Simulation summary

crystal	method	remark	result
Si34.3Mg6O29.8N29.8 glass	r²SCAN+rVV10	a learned potential made the glass; this method failed its lab check; its conductivities tend to be low	Allen-Feldman thermal conductivity (600 K) 1.44 W/(m K)
indium-germanium-tellurium glass (11 at.% In, 33 at.% Ge and 56 at.% Te)	r²SCAN+rVV10	a learned potential made the glass; this method failed its lab check; its conductivities tend to be low	Allen-Feldman thermal conductivity (100 K) 0.141 W/(m K); Allen-Feldman thermal conductivity (150 K) 0.148 W/(m K); Allen-Feldman thermal conductivity (200 K) 0.150 W/(m K); Allen-Feldman thermal conductivity (250 K) 0.151 W/(m K); Allen-Feldman thermal conductivity (400 K) 0.152 W/(m K); Allen-Feldman thermal conductivity (500 K) 0.153 W/(m K)
amorphous H42C23N18Si17 at 2.080 g/cm³	r²SCAN+rVV10	a learned potential made the glass; this method failed its lab check; its conductivities tend to be low	Allen-Feldman thermal conductivity (100 K) 0.367 W/(m K); Allen-Feldman thermal conductivity (150 K) 0.552 W/(m K); Allen-Feldman thermal conductivity (200 K) 0.685 W/(m K); Allen-Feldman thermal conductivity (250 K) 0.782 W/(m K); Allen-Feldman thermal conductivity (400 K) 0.945 W/(m K); Allen-Feldman thermal conductivity (500 K) 1.00 W/(m K)
germanium-antimony-selenium glass (7 at.% Ge, 25 at.% Sb and 68 at.% Se)	r²SCAN+rVV10	a learned potential made the glass; this method failed its lab check; its conductivities tend to be low	Allen-Feldman thermal conductivity (600 K) 0.150 W/(m K)
amorphous Si90N10 at 2.432 g/cm³	r²SCAN+rVV10	a learned potential made the glass; this method failed its lab check; its conductivities tend to be low	Allen-Feldman thermal conductivity (600 K) 0.819 W/(m K)
Y-doped ZrO2 glass (23 cation % Y)	r²SCAN+rVV10	a learned potential made the glass; this method failed its lab check; its conductivities tend to be low	Allen-Feldman thermal conductivity (100 K) 0.486 W/(m K); Allen-Feldman thermal conductivity (150 K) 0.686 W/(m K); Allen-Feldman thermal conductivity (200 K) 0.826 W/(m K); Allen-Feldman thermal conductivity (250 K) 0.922 W/(m K); Allen-Feldman thermal conductivity (400 K) 1.07 W/(m K); Allen-Feldman thermal conductivity (500 K) 1.11 W/(m K)
germanium-tellurium-selenium glass (5 at.% Ge, 66 at.% Te and 29 at.% Se)	r²SCAN+rVV10	a learned potential made the glass; this method failed its lab check; its conductivities tend to be low	Allen-Feldman thermal conductivity (100 K) 0.130 W/(m K); Allen-Feldman thermal conductivity (150 K) 0.135 W/(m K); Allen-Feldman thermal conductivity (200 K) 0.136 W/(m K); Allen-Feldman thermal conductivity (250 K) 0.137 W/(m K); Allen-Feldman thermal conductivity (400 K) 0.138 W/(m K); Allen-Feldman thermal conductivity (500 K) 0.138 W/(m K)
amorphous Zr43Ti38Nb19 oxide	r²SCAN+rVV10	a learned potential made the glass; this method failed its lab check; its conductivities tend to be low	Allen-Feldman thermal conductivity (600 K) 1.22 W/(m K)
arsenic-selenium-sulfur glass (37 at.% As, 24 at.% Se and 39 at.% S)	r²SCAN+rVV10	a learned potential made the glass; this method failed its lab check; its conductivities tend to be low	Allen-Feldman thermal conductivity (100 K) 0.136 W/(m K); Allen-Feldman thermal conductivity (150 K) 0.147 W/(m K); Allen-Feldman thermal conductivity (200 K) 0.152 W/(m K); Allen-Feldman thermal conductivity (250 K) 0.155 W/(m K); Allen-Feldman thermal conductivity (400 K) 0.158 W/(m K); Allen-Feldman thermal conductivity (500 K) 0.159 W/(m K)
Si-B-P-O glass (cation ratio Si:B:P = 46:30:24)	r²SCAN+rVV10	a learned potential made the glass; this method failed its lab check; its conductivities tend to be low	Allen-Feldman thermal conductivity (600 K) 0.927 W/(m K)
amorphous Sb25Ge13Se37Te25	r²SCAN+rVV10	a learned potential made the glass; this method failed its lab check; its conductivities tend to be low	Allen-Feldman thermal conductivity (100 K) 0.133 W/(m K); Allen-Feldman thermal conductivity (150 K) 0.140 W/(m K); Allen-Feldman thermal conductivity (200 K) 0.142 W/(m K); Allen-Feldman thermal conductivity (250 K) 0.143 W/(m K); Allen-Feldman thermal conductivity (400 K) 0.145 W/(m K); Allen-Feldman thermal conductivity (500 K) 0.145 W/(m K)
amorphous Ag18Te82	r²SCAN+rVV10	a learned potential made the glass; this method failed its lab check; its conductivities tend to be low	Allen-Feldman thermal conductivity (100 K) 0.165 W/(m K); Allen-Feldman thermal conductivity (150 K) 0.171 W/(m K); Allen-Feldman thermal conductivity (200 K) 0.174 W/(m K); Allen-Feldman thermal conductivity (250 K) 0.175 W/(m K); Allen-Feldman thermal conductivity (400 K) 0.176 W/(m K); Allen-Feldman thermal conductivity (500 K) 0.176 W/(m K)
(Ti0.91Si0.09)O2 glass	r²SCAN+rVV10	a learned potential made the glass; this method failed its lab check; its conductivities tend to be low	Allen-Feldman thermal conductivity (100 K) 0.505 W/(m K); Allen-Feldman thermal conductivity (150 K) 0.747 W/(m K); Allen-Feldman thermal conductivity (200 K) 0.924 W/(m K); Allen-Feldman thermal conductivity (250 K) 1.05 W/(m K); Allen-Feldman thermal conductivity (400 K) 1.26 W/(m K); Allen-Feldman thermal conductivity (500 K) 1.33 W/(m K)
IWO glass (In:W = 91:9)	r²SCAN+rVV10	a learned potential made the glass; this method failed its lab check; its conductivities tend to be low	Allen-Feldman thermal conductivity (600 K) 0.850 W/(m K)
amorphous Nb78Ga15Si7 oxide	r²SCAN+rVV10	a learned potential made the glass; this method failed its lab check; its conductivities tend to be low	Allen-Feldman thermal conductivity (600 K) 0.870 W/(m K)
amorphous Hf57Ti24Al11Si8 oxide	r²SCAN+rVV10	a learned potential made the glass; this method failed its lab check; its conductivities tend to be low	Allen-Feldman thermal conductivity (600 K) 1.00 W/(m K)